First-principles data

We ran transition-state theory on optB88-vdW//r2SCAN+rVV10 (no better than guessing on published processes) on the initial uptake of MoO2Cl2 with no inhibitor on pair of bare Ir(111) and, as its reference, amorphous HfO2 with 6.7 OH/nm² (precursor at 10 Pa) (remark: r2SCAN+rVV10 missed its lab check on sticking probabilities; first steps on ideal surfaces, not a film's selectivity; one patch of a glass that a learned potential made; this approach missed its lab check on selectivity; uptake on Ir(111) may be too high) and found that its log10 of the uptake rate on Ir(111) over that on HfO2 (250 °C) is -0.3.